BaSn<sub>2</sub>VCl<sub>8</sub> (P-1) by r²SCAN+U+rVV10 => hole effective mass at 13° from [110] 43 m0
AuGe<sub>12</sub>Si<sub>16</sub>P<sub>3</sub> (P1) by DFT (r2SCAN) => hole eff. mass (14° from c) 0.29 m0, hole effective mass at 25° from [11−1] 0.52 m0, hole effective mass at 5° from [1−10] 1.0 m0
HgCdTe<sub>2</sub> (P3m1) by r²SCAN+rVV10 => effective mass of holes in the a–b plane 0.62 m0, hole eff. mass (c direction) 1.1 m0
C<sub>4</sub>H<sub>9</sub>N (P2<sub>1</sub>/c) by r²SCAN+rVV10 => effective mass of holes at 19° to the bc-plane normal 2.1 m0, effective mass of holes in the b direction 2.7 m0, hole eff. mass (19° from c) 27 m0
Ba<sub>2</sub>Ag<sub>2</sub>Se<sub>3</sub> (C2/m) by r²SCAN+rVV10 => effective mass of holes in the b direction 0.32 m0, hole eff. mass (5° from c) 1.7 m0, effective mass of holes at 5° to the bc-plane normal 3.2 m0
Na<sub>3</sub>Y<sub>3</sub>PtO<sub>8</sub> (R-3m) by DFT (r2SCAN) => effective mass of holes in the a–b plane 2.3 m0, hole eff. mass (c direction) 7.1 m0
CePbRb2O4 (P2/m) by DFT (r2SCAN) => hole effective mass at 2° from the a axis 0.56 m0, effective mass of holes in the b direction 1.6 m0, hole eff. mass (2° from ab-plane normal) 4.9 m0
MgB<sub>9</sub>N (R-3m) by DFT (r2SCAN) => effective mass of holes in the a–b plane 1.2 m0, hole eff. mass (c direction) 0.50 m0
LaZnPO (R-3m) by DFT (r2SCAN) => effective mass of holes in the a–b plane 0.43 m0, hole eff. mass (c direction) 6.4 m0
LiSc(IO3)4 (P-1) by r²SCAN+rVV10 => hole effective mass at 5° from [111] 2.0 m0, hole effective mass at 25° from [1−10] 3.1 m0, hole effective mass at 15° from [11−1] 7.8 m0
CsNi(CN)<sub>2</sub>Cl (I4/mmm) by DFT (r2SCAN) => effective mass of holes in the a–b plane 12 m0, hole eff. mass (c direction) 0.85 m0
K<sub>3</sub>Y<sub>2</sub>AcO<sub>6</sub> (C2/m) by DFT (r2SCAN) => effective mass of holes in the b direction 1.9 m0, hole eff. mass (3° from ab-plane normal) 2.1 m0, hole effective mass at 3° from the a axis 10 m0